Calculated properties

| crystal | symmetry | system | method | remark | result |
|---|---|---|---|---|---|
| dehydrated a-SiO2 (strained, exposed Si sites, 1.4 free OH nm⁻²) | - | N atom (in C8H24N4Ta; bonded to 2 C and Ta; accepting an H bond from O; one of 4 alike) of reacted Ta(NMe2)5 (split into C8H24N4Ta (on O) and C2H6N (on Si)), adsorbate coverage of 0.69 per nm² | PBEsol ΔSCF on r²SCAN+rVV10 geometries | not checked against measurements; one small patch, and a learned potential made the glass; the surface is metastable, as it has a lower form; other products may be lower | core-level N 1s binding-energy shift (relative to N bonded to 2 C and Ta in gaseous Ta(NMe2)5, the mean over its unlike such atoms) 0.60 eV |
| (100) twin boundary of monoclinic ZrO2 | - | - | r2SCAN | - | d_min(O-O) 2.54 Å; minimum interatomic distance between O and Zr 2.05 Å; d_min(Zr-Zr) 3.33 Å |
| TlLu3C | Pm-3m | after r2SCAN structural relaxation | r²SCAN + spin-orbit coupling | its Fermi surface is small, so slight doping could change this greatly | v_F (Fermi-surface average) 3.20 ×10⁵ m/s |
| low-density amorphous InGaZnO4 (5.24 g/cm³) | - | In atom (bonded to 5 O; 2.55 Å from the defect) at an O vacancy holding two H (charge +2; as one H on metal and a hydroxyl; the missing O was bonded to 2 Ga and 1 Zn; nearest metals Ga at 1.8 Å, Zn at 2.0 Å, Ga at 2.7 Å, Zn at 3.1 Å and Zn at 3.6 Å) | HSE06 on r²SCAN geometries | such values missed their lab check, which had only other elements; a learned potential made the glass | QCC C_Q for In-115 288 MHz |
| amorphous multicomponent oxide with In, Ga and Zn cations in a mole ratio of 1:1:4 | - | Zn atom (neighbours O at 1.88, 1.89 and 1.97 Å; nearest metal Zn at 2.95 Å; 2.38 Å from the defect) at an O vacancy (charge +2; the missing O was bonded to 1 In and 3 Zn; nearest metals In at 2.0 Å, Zn at 2.4 Å, Zn at 2.4 Å, Zn at 2.5 Å and Zn at 3.1 Å) | HSE06 on r²SCAN geometries | such values missed their lab check; a learned potential made the glass | nuclear quadrupole coupling constant C_Q of ⁶⁷Zn 49.2 MHz; asymmetry parameter of the nuclear quadrupole interaction 0.65 |
| O vacancy near the interface of HfO2/SiO2 on the (110) surface of Si | - | 4.8 Å from interface 2 (first SiO2/HfO2 interface), on the a-HfO2 side, 3 Hf in the site's coordination shell | TASK | one site in one model; shallow levels aren't counted; a lower structure may be missing | single stable charge state over the full range of E_F in the Si gap 2 e |
| CNH* → NH* + C* step on silicon-terminated C54-TiSi2(111) | - | - | harmonic transition-state theory on rev-vdW-DF2 | this method missed its lab check on barriers; the surface itself rearranges | log10 k_fwd (s⁻¹) at 200 °C 7.3; log10 k_fwd (s⁻¹) at 300 °C 8.3; log10 k_fwd (s⁻¹) at 400 °C 9.1; log10 of the reverse rate coefficient in s⁻¹ per surface site at 300 °C, for unit coverages of the reacting species -1.3 |
| amorphous In-Ga-Zn oxide (In:Ga:Zn = 5:1:6) | - | O atom (bonded to 3 In and 1 Zn; 3.63 Å from the defect) at interstitial H (charge +1; as a hydroxyl; nearest metals Zn at 2.5 Å, In at 2.5 Å, Ga at 2.6 Å, Zn at 2.7 Å and Zn at 3.0 Å) | r2SCAN | such values missed their lab check; a learned potential made the glass; includes a lasting rearrangement of the glass | nuclear quadrupole coupling constant C_Q of ¹⁷O -0.80 MHz; asymmetry parameter of the nuclear quadrupole interaction 0.75 |